| formula | case | method | result |
|---|---|---|---|
| the gas-phase ligand exchange SiHCl3 + BH3 → SiH2Cl2 + BH2Cl | - | ωB97X-D3(BJ) | Si-H bond length in the first product (bond formed by the reaction) 1.47 angstrom; Mayer bond order of the new Si-H bond in the first product 0.94; Hirshfeld charge of Si in the first product 0.35 e |
| ligand-exchange pathway from RhCl3 + Si2H6 to RhHCl2 + SiH3SiH2Cl in the gas phase | - | ωB97X-D3(BJ) | Si–H interatomic distance for the bond undergoing reaction in the second reactant 1.49 angstrom; MBO of the reacting Si–H bond in reactant 2 0.95; Hirshfeld charge q(Si) at the reaction centre of the second reactant 0.2 e |
| first intermediate in the aqueous oxidation of the Si-H bond of Si(OH)3-H by peracetic acid | 3 further explicit waters, etchant at 1 mol/L, multistep oxidation; at this point: adduct | B3LYP-D4/C-PCM | d(Si–H) for the bond to the leaving group 1.480 angstrom |